Calculated properties

crystal	space group	system	method	result
TaWNb2C4	P3m1	-	PBEsol	frequency of the lowest Γ-point optical mode (negative values denote imaginary frequencies) 84.25 1/cm; phonon resistivity ρph perpendicular to c at T = 300 K 32.70 μΩ-cm; phonon-limited resistivity along the c axis at 300 K 122.3 μΩ-cm; electron-phonon mass enhancement parameter λ 0.904; electron MFP at 300 K 2.323 nm
ScInW2N6	Pm	-2% biaxial strain in the (100) plane	HSEsol	frequency of the lowest Γ-point optical mode (negative values denote imaginary frequencies) 58.09 1/cm
BaCaIr2Ge6	Amm2	at a pressure of 9 GPa	r2SCAN	frequency of the lowest Γ-point optical mode (negative values denote imaginary frequencies) 82.58 1/cm
Cu2Al2S3Te	C2	-	r2SCAN	frequency of the lowest Γ-point optical mode (negative values denote imaginary frequencies) 72.53 1/cm; average high-frequency dielectric constant 6.747; static refractive index n(0) averaged over directions 2.598
MgY2SiO6	I4/m	-	PBEsol	frequency of the lowest Γ-point optical mode (negative values denote imaginary frequencies) -170.8 1/cm; average high-frequency dielectric constant 4.363; static refractive index n(0) averaged over directions 2.089; birefringence (ne − no) 0.109
GeSe2	P3121	-	PET-MAD-S 1.6 (machine-learned potential)	frequency of the lowest Γ-point optical mode (negative values denote imaginary frequencies) 12.80 1/cm
CaCu4P2	R-3m	-	r2SCAN	frequency of the lowest Γ-point optical mode (negative values denote imaginary frequencies) 78.96 1/cm
ScZrTaO6	P42nm	-	r2SCAN	frequency of the lowest Γ-point optical mode (negative values denote imaginary frequencies) 64.96 1/cm